formula; space group; case; method; remark; result
bare NiAl(110); -; "surface Ni atom (bonded to 6 Al and 4 Ni, and to Cl of the adsorbate; 0.2 Å below the adsorbate-free surface's top heavy atom; one of 2 alike) beside reacted SOCl2 (split into OS (on Al and Ni) and 2 × Cl (on Al and Ni)), coverage 1.08 per nm²"; r2SCAN+rVV10; other products may be lower; "shortest bond length Ni-Al 2.37 Å; longest bond length Ni-Al 2.59 Å; shortest bond length Ni-Ni 2.72 Å; longest bond length Ni-Ni 2.86 Å; bond length Ni-Cl (to the adsorbate) 2.47 Å"
alpha-Al2O3; R-3c; Sb on Al's site, net spin 0 μB at charge 0 and 1 μB at charge -1; r2SCAN; "from an extrapolated curve; such barriers missed their lab check, and real ones can be far lower"; "classical capture barrier from the configuration-coordinate curves (electron capture at charge 0) 0.08 eV; Marcus capture barrier (electron capture at charge 0) 0.06 eV"
GeH2 adsorbed on bare Cu(111); -; coverage 1.14 per nm², intact; r2SCAN+rVV10; at best metastable, as a reacted form is lower in r2SCAN+rVV10; "deformation energy of the surface 0.07 eV; deformation energy of the adsorbate 0.22 eV; interaction energy of the deformed adsorbate and surface -3.04 eV; nonlocal dispersion term of the adsorption energy -0.26 eV; zero-point energy change on adsorption 0.07 eV; highest harmonic wavenumber of the adsorbate 1292 cm-1"
bare (111)-oriented rhodium surface; -; "O atom (in C2CoNO3; bonded to C; one of 2 alike) of reacted Co(CO)3(NO) (split into C2CoNO3 (on Rh) and CO (on Rh)), coverage 1.01 per nm²"; PBEsol ΔSCF on r2SCAN+rVV10 geometries; "not checked against measurements; other products may be lower"; core-level O 1s binding-energy shift (relative to O bonded to C in gaseous Co(CO)3(NO), after adding the adsorbate-free surface's work function) -3.63 eV
wurtzite AlN; -; K on the Al site; HSE06; -; "zero phonon line (electron capture at charge -1) 3.49 eV; relaxation energy (electron capture at charge -1) 0.88 eV; mean phonon energy (electron capture at charge -1) 75 meV; lower bound on the Huang Rhys factor (electron capture at charge -1) 11.8; classical barrier to nonradiative capture (electron capture at charge -1) 1.92 eV; emission peak if radiative (electron capture at charge -1) 2.61 eV"
the aqueous equilibrium [TiF6]²⁻ + F⁻ ⇌ [TiF7]³⁻; -; -; ωB97M-V/C-PCM//B3LYP-D4 with no outer waters; the same calculation in ωB97M-V/SMD missed its lab check; log10 of the binding constant at 25 °C -19.1
RuH(PF2)(PF3)2 adsorbed on the Ru (0001) facet; -; -; RPBE//rev-vdW-DF2; the same calculation in rev-vdW-DF2 missed its lab check; formation energy (against Ru(s), HF(g), PH3(g) and H2(g)) -5.57 eV
Ge-doped InP (F-43m, 7.3×10²⁰ cm⁻³, 3.7% of P sites substituted); -; periodic array of neutral dopants, at the undoped r2SCAN+rVV10 lattice, no spin-orbit coupling; LAK on r2SCAN geometries; "not checked against measurements; its carriers are neither clearly free nor bound; the valence band edge is ill-defined"; "calculated mean energy of the minority-spin impurity band in the gap (above the valence band edge) 0.10 eV; calculated bottom of the minority-spin impurity band in the gap (above the valence band edge) -0.01 eV; calculated top of the minority-spin impurity band in the gap (above the valence band edge) 0.28 eV; filling of the minority-spin impurity band in the gap 61 %; share on Ge of the minority-spin impurity band in the gap 19 %; share on Ge's neighbors of the minority-spin impurity band in the gap 19 %"